According to DFT-PBEsol, GaAlSb2 in P-4m2 (+2.25% biaxial strain in the (001) plane, other dimensions held) has an average nearest-neighbor distance of 2.697 Å, a minimum distance from Ga to its nearest neighbors of 2.695 Å and a longest Ga–neighbour distance in the first coordination sphere of 2.695 Å.
At the DFT-PBEsol level, Na₂HgO₂ in I4/mmm, No. 139 (ε_biax = -4.5% in the (001) plane, all other strains zero) shows an average nearest-neighbor distance of 2.114 Å.
According to DFT-PBEsol, AlCu in P4/nmm, No. 129 (in the TiCu lattice) has an average nearest-neighbor distance of 2.553 Å and a ⟨d_NN⟩ (Al site, 14-fold coordination) of 2.834 Å.
At the DFT-PBEsol level, ScSe in Fm3̄m, No. 225 (in the YSe lattice) shows an average nearest-neighbor distance of 2.845 Å and a ⟨d_NN⟩ (Sc site, 6-fold coordination) of 2.845 Å.
According to DFT-PBEsol, zinc-blende BP in F4̄3m, No. 216 (+2.4% strain along [111], no Poisson relaxation) has an average nearest-neighbor distance of 1.966 Å, a minimum distance from B to its nearest neighbors of 1.966 Å and a longest B–neighbour distance in the first coordination sphere of 1.995 Å.
At the DFT-PBEsol level, Cu₃Sn in P6₃/mmc, No. 194 (in the Ni₃Sn lattice) shows an average nearest-neighbor distance of 2.521 Å and a ⟨d_NN⟩ (Cu site, 12-fold coordination) of 2.593 Å.
According to DFT-PBEsol, half-Heusler VFeSb (in the NbFeSb lattice) has an average nearest-neighbor distance of 2.550 Å and a ⟨d_NN⟩ (V site, 4-fold coordination) of 2.550 Å.
According to DFT-PBEsol, KYTe₂ in R3̄m, No. 166 (in the KLaTe₂ lattice) has an average nearest-neighbor distance of 3.253 Å and a ⟨d_NN⟩ (Y site, 6-fold coordination) of 3.137 Å.
At the DFT-PBEsol level, SrS in Fm3̄m, No. 225 (in the BaS lattice) shows an average nearest-neighbor distance of 3.176 Å and a ⟨d_NN⟩ (Sr site, 6-fold coordination) of 3.176 Å.
According to DFT-PBEsol, VFe₂In in Fm3̄m, No. 225 (in the VFe₂Al lattice) has an average nearest-neighbor distance of 2.442 Å and a ⟨d_NN⟩ (In site, 8-fold coordination) of 2.442 Å.
At the DFT-PBEsol level, TaMo in Cmmm, No. 65 (in the WMo lattice) shows an average nearest-neighbor distance of 2.720 Å and a ⟨d_NN⟩ (Ta site, 8-fold coordination) of 2.721 Å.
At the DFT-PBEsol level, cubic ZrC (ε_biax = +2.25% in the (001) plane, all other strains zero) shows an average nearest-neighbor distance of 2.334 Å, a minimum distance from C to its nearest neighbors of 2.334 Å and a longest C–neighbour distance in the first coordination sphere of 2.387 Å.